Calculated properties

Compound  Symmetry  System  measured  Method  Remark  Result
Hf6GaSb2  P-62m  -  -  optB86b-vdW  -  computed energy gap 0.00 eV
NbSrNO2  Ima2  As incorporated on the N sublattice, 1 of 6 replaced  -  DFT-PBEsol  -  substitution energy E_sub 3.41 eV
Mg2HgSe3  Cc  Cd substituting for Hg, 1 in 6  -  PBEsol+D3  -  computed maximum gap around the Fermi energy 1.440 eV; computed occupied-unoccupied gap 1.440 eV
InAl5N5As  P3m1  Pb substituting for In, 1 in 4  -  DFT (LDA)  doubtful: it includes the strain energy of another functional's geometry  substitution energy E_sub 1.01 eV
NbZnLaBaO6  P1  neutral vacant O site (site 2 of 6), supercell size: 40 atoms, reference: pure elements  -  r²SCAN+rVV10  -  ΔEf 5.75 eV
MgH4O2Br2  C2/m  neutral Ar in an interstitial position, 27-site supercell  -  DFT (r2SCAN)  -  computed maximum gap around the Fermi energy 5.297 eV; computed occupied-unoccupied gap 5.297 eV
(001)-oriented RbSb2Se4 surface  P-1  9.3 Å thick layer  -  PBEsol+D3  -  E_vac − E_CBM 3.29 eV
Ga3In2P4As  Imm2  neutral P self-interstitial, 30-site supercell  -  mBEEF  -  computed maximum gap around the Fermi energy 0.579 eV; computed occupied-unoccupied gap 0.000 eV
Cu2GeS3  Cmc2_1  -  Cu2GeS3 (Cc): formation enthalpy = -226 kJ/mol, or -0.39 eV/atom (298 K, EMF)  SevenNet-0 (machine-learned potential)  -  enthalpy of formation -0.33 eV/atom
Al2In2N3As  Pm  neutral Al-on-In antisite (site 2 of 4), 32-site supercell  -  hybrid DFT (HSE06)  -  D(E) averaged from about 0.4 eV below to about 0.4 eV above EF 0.082 states/eV per atom
Sc6BSe5  C2/m  neutral Se interstitial, 36-atom cell, from the pure elements  -  r²SCAN+D3(BJ)-ATM  -  ΔEf 2.22 eV
CuNi2Te4S2  Cm  -  -  HISS+SOC  -  D(E) averaged from about 0.4 eV below to about 0.4 eV above EF 0.411 states/eV per atom
monoclinic WP2  -  neutral P-on-W antisite, 36-site supercell  -  HISS  doubtful: the average over energy may be far from the value at the Fermi level itself, and can even change the other way  D(E) averaged from about 0.4 eV below to about 0.4 eV above EF 0.186 states/eV per atom
Zn2Mg2SiGeO8  Cm  -  -  DFT (r2SCAN)  -  density ρ 4.238 g cm⁻³; average nearest-neighbor distance ⟨dNN⟩ 1.772 Å; length of lattice vector a 10.31 Å; cell length b 6.015 Å; lattice constant c 6.899 Å; lattice parameter β (conventional cell) 131.6 degrees
Zn3S2Se  Cmc21  (110) surface, 7.6 Å film  -  HSE12s  -  ionisation energy 6.87 eV
Pd7Ti3  C2/m  -  -  DFT (r2SCAN)  -  average volume per atom 14.9 Å³/atom
PtY5Se4  I4/mmm  -  -  DFT-PBEsol  -  average volume per atom 23.3 Å³/atom
La4AsPTe2  Pmm2  -  -  r²SCAN+D4  doubtful: it includes the strain energy of another functional's geometry  enthalpy of formation -1.90 eV/atom
YRh2Sn  P4/mmm  Sb substituting for Sn, 1 in 8  -  DFT-PBEsol  -  substitution energy E_sub 0.31 eV
Cs2SiS3  C2/m  neutral S-on-Si antisite, 36-atom cell, from the pure elements  -  PBEsol+D3(BJ)  doubtful: it includes the strain energy of another functional's geometry  ΔEf 3.18 eV
ZnGeO3 ilmenite  -  Cr incorporated on the Ge sublattice, 1 of 8 replaced  -  rSCAN  -  total spin moment ms of the cell 2 μ_B; largest local magnetic moment (spin contribution) 2.157 μ_B
wurtzite MnTe  -  -  -  DFT-PBEsol  not the ground state  magnetization M 2.47 μB per atom
6R-TaSe2  -  -  -  DFT (LDA)  -  D(E) averaged from about 0.4 eV below to about 0.4 eV above EF 0.537 states/eV per atom
Bi2Ta3S6  P6_3/mcm  neutral O in an interstitial position, 44-site supercell  -  DFT-PBEsol  -  D(E) averaged from about 0.4 eV below to about 0.4 eV above EF 0.363 states/eV per atom
SnSrF6  Fm-3m  -  -  HISS+SOC  -  computed energy gap 9.31 eV
IrV3Zr2  R-3m  -  -  DFT (r2SCAN)  -  average volume per atom 16.5 Å³/atom
CoScH3  Cmcm  neutral vacant H site (4-fold site), supercell size: 40 atoms, reference: pure elements  -  DFT-PBEsol  -  ΔEf 0.87 eV
InAgAu  I4mm  -  -  hybrid DFT (HSE06)  doubtful  average Fermi velocity 15.46 10⁵ m/s
PtV3Zr2  P6_3/mmc  -  -  DFT (r2SCAN)  -  average volume per atom 16.6 Å³/atom
RuPdF6  R-3  -  -  SevenNet-l3i5 (machine-learned potential)  -  average volume per atom 13.9 Å³/atom
Ru3MoTi4  P4/mmm  neutral Ru-on-Ti antisite (next to 4 Mo and 4 Ru), supercell size: 32 atoms, reference: pure elements  -  DFT (r2SCAN)  -  ΔEf 0.77 eV
AlCo2Ta2Sb  I-42d  neutral vacant Co site, supercell size: 24 atoms, reference: pure elements  -  DFT (LDA)  doubtful: it includes the strain energy of another functional's geometry  ΔEf 3.83 eV